HSE06 predicts that the In_{Ge} defect (site 4 of 4) in CGe4 in P-1, no. 2 (substitution level 1/24) has a D(E) averaged from about 0.4 eV below to about 0.4 eV above EF of 0.057 states/eV per atom.